Simulation summary

We ran r2SCAN+rVV10 shifted to the HSE06 gap on Ca1 K1 P1 S4 (space group P21/m) and found that its refractive index at 589 nm (at 35° from c) is 2.11, its refractive index at 589 nm (along b) is 2.14 and its refractive index at 589 nm (at 17° from a) is 2.17.
When La4 O12 Zr3 (space group P-1) is calculated with r2SCAN shifted to the HSE06 gap, the refractive index at 589 nm (at 48° from b) is 2.04, the refractive index at 589 nm (at 35° from c) is 2.07 and the refractive index at 589 nm (at 44° from b) is 2.09.
We ran r2SCAN shifted to the HSE06 gap on Ba2 Bi1 O6 Y1 (space group R-3) and found that its refractive index at 589 nm (across c) is 2.07 and its refractive index at 589 nm (along c) is 2.05.
When H2 I1 Na3 (space group Immm) is calculated with r2SCAN shifted to the HSE06 gap, the refractive index at 589 nm (along a) is 1.81, the refractive index at 589 nm (along b) is 1.80 and the refractive index at 589 nm (along c) is 1.81.
We ran r2SCAN+rVV10 shifted to the HSE06 gap on Hg1 Mg3 Se4 (space group Pmn21) and found that its refractive index at 589 nm (along a) is 2.47, its refractive index at 589 nm (along b) is 2.43 and its refractive index at 589 nm (along c) is 2.46.
We ran r2SCAN+U shifted to the HSE06 gap on Co2 Li3 Ni1 O6 (space group C2/m) and found that its refractive index at 589 nm (at 23° from a) is 2.17, its refractive index at 589 nm (at 37° from c) is 2.70 and its refractive index at 589 nm (along b) is 2.79.
We ran r2SCAN+rVV10 shifted to the HSE06 gap on I6 Li3 Lu1 (space group C2) and found that its refractive index at 589 nm (nearly perpendicular to the ab plane) is 2.10, its refractive index at 589 nm (at 9° from a) is 2.11 and its refractive index at 589 nm (along b) is 2.11.
We ran r2SCAN+rVV10 shifted to the HSE06 gap on Br6 Cs3 In2 K1 (space group C2/m) and found that its refractive index at 589 nm (at 15° from c) is 1.91, its refractive index at 589 nm (at 11° from a) is 1.93 and its refractive index at 589 nm (along b) is 1.96.
When C1 F5 Mn1 O3 Sr2 (space group P21/c) is calculated with r2SCAN+U shifted to the HSE06 gap, the refractive index at 589 nm (along b) is 1.51, the refractive index at 589 nm (at 32° from c) is 1.58 and the refractive index at 589 nm (at 49° from a) is 1.70.
We ran r2SCAN+rVV10 shifted to the HSE06 gap on Tl2(HF2)F (space group Immm) and found that its refractive index at 589 nm (along a) is 1.84, its refractive index at 589 nm (along b) is 1.97 and its refractive index at 589 nm (along c) is 1.86.
When F1 Sb1 Sr1 Zn1 (space group P4/nmm) is calculated with r2SCAN shifted to the HSE06 gap, the refractive index at 589 nm (across c) is 3.54 and the refractive index at 589 nm (along c) is 2.96.
We ran r2SCAN+U shifted to the HSE06 gap on Ba1 Ni1 O6 Re1 (space group C2) and found that its refractive index at 589 nm (at 21° from c) is 2.18, its refractive index at 589 nm (at 23° from a) is 2.46 and its refractive index at 589 nm (along b) is 2.48.
When Au1 Cd1 Rb1 Se2 (space group Cmme) is calculated with r2SCAN+rVV10 shifted to the HSE06 gap, the refractive index at 589 nm (along a) is 2.51, the refractive index at 589 nm (along b) is 2.59 and the refractive index at 589 nm (along c) is 2.53.
We ran r2SCAN+rVV10 shifted to the HSE06 gap on Ag3 Cl1 S3 Te1 (space group R3m) and found that its refractive index at 589 nm (across c) is 2.84 and its refractive index at 589 nm (along c) is 2.55.
When Ge2O3F2 (space group P-1) is calculated with r2SCAN shifted to the HSE06 gap, the refractive index at 589 nm (at 57° from a) is 1.78, the refractive index at 589 nm (at 34° from c) is 1.81 and the refractive index at 589 nm (at 31° from b) is 1.87.
When Cu1 F7 Sb1 (space group Imma) is calculated with r2SCAN shifted to the HSE06 gap, the refractive index at 589 nm (along a) is 1.44, the refractive index at 589 nm (along b) is 1.39 and the refractive index at 589 nm (along c) is 1.39.